- Y₂RuPt (space group P4/mmm): DFT-r2SCAN width of hyperbolic range 0.00 eV, mean interband ε2 from 800 to 2500 nm 47